Simulation summary

SrZrZn4 in P6/mmm by r2SCAN => shear modulus 41.2 GPa, modulus of elasticity 102 GPa, negative ratio of transverse to axial strain 0.24, density ρ 5.87 g/cm3, bulk modulus (K) 63.5 GPa, universal elastic anisotropy index 0.87